Calculated properties

crystal & method & shear modulus (Hill average) [GPa] & Young's modulus (Hill average) [GPa] & elastic constant C11 [GPa] & elastic constant C12 [GPa] & elastic constant C44 [GPa] & Poisson's ratio (Hill average) & experimental value \\
\hline
galena (PbS) & SCAN & 32.76 & 82.88 & 141.3 & 17.54 & 20.79 & 0.265 & shear modulus 32.6 GPa (galena), Young's modulus 70.2 GPa (300 K, from measured sound speeds, ultrasonic pulse-echo), C11 127 GPa (galena, single crystal, 298 K), C12 29.8 GPa (300 K), C44 24.8 GPa (300 K), Poisson's ratio 0.28 (300 K, ultrasonic pulse-echo) \\